| Compound | Case | Theory | E_⊥(Cu) at t = 132.79 fs [eV] | E_⊥(Cu) at t = 178.99 fs [eV] |
|---|---|---|---|---|
| initially bare Cu(111), then modified (added H: 9.1 per nm²) | recoil ejection of Cu from the surface, kick along the outward normal to the Cu atom, which has 9 Cu-Cu and 2 Cu-H bonds to the surface and lies 0.93 Å below the highest atom, 0.66 nm² cell at 0 K, one trajectory after a recoil of 5.27 eV | r²SCAN molecular dynamics | 0.49 | 0.28 |